[r²SCAN] SrCdBiH [No. 164]: formation energy from the elements = -0.55 eV per atom
[HSE06] SiHF [No. 62]: calculated energy gap = 2.87 eV
[r²SCAN] K2Zn2AlAs3 [No. 6]: maximum phonon frequency ω_max at the Gamma point (no NAC) = 357 1/cm
[r2SCAN+rVV10] KNa2AlF6 [No. 225]: net magnetic moment μ = 0.00 μB per atom
[HSE06+D3] NbSe2Br2 [C2/m]: net magnetic moment μ = 0.00 μB per atom
[r²SCAN] indium sulphide [No. 60]: high-frequency dielectric constant = 8.36; vs expt.: In2S3 (I41/amd): electronic permittivity 6.5
[r2SCAN+rVV10] CsHfIO6 [No. 149]: static dielectric constant κ = 7.4
[r²SCAN] WH2 [No. 186]: calculated density = 14.76 g/cm3, E_compound − E_competing phases = 286 meV per atom, atomisation energy per atom = 3.93 eV per atom, DOS at the Fermi level = 0.23 per eV per atom
[r²SCAN] CuScSeS [No. 156]: static dielectric constant κ = 18.3
[r²SCAN] Li2Tm2Zn15 [No. 166]: bulk modulus B_0 = 87 GPa
[HSE06] NaBi(CO3)2 [No. 15]: net magnetic moment μ = 0.00 μB per atom
[PET-MAD, anharmonic (SCPH), on a structure that the potential relaxed and DFT didn't] Rh3H8 [No. 221], temperature: 300: lowest static phonon frequency in the supercell at 300 K (SCPH, machine-learned potential) = 76 1/cm, static-limit frequency of the lowest-lying mode that doubles the unit cell, from SCPH at 300 K with a machine-learned force field = 76 1/cm, anharmonicity score σ^A with quantum zero-point fluctuations at 300 K from SCPH using an MLIP = 0.53, vibrational free energy at 300 K from SCPH with a machine-learned potential = 121.6 meV per atom, lowest temperature of dynamical stability from SCPH with an MLIP = 0.0 K, anharmonicity measure σ^A at 300 K without zero-point motion (SCPH, machine-learned potential) = 0.35